Calculated properties

At the DFT (r2SCAN) level, N trapped at a vacancy of Ti in titanium silicide (Ti$_5$Si$_3$) in P6$_3$/mcm (the lowest of the inequivalent Ti sites, N next to 5 Ti) shows a shortest N-Ti distance of 2.06 Å, a distance of N from the nearest ideal Ti site (an occupied one) of 2.08 Å and a distance of N from the nearest vacated Ti site of 2.4 Å.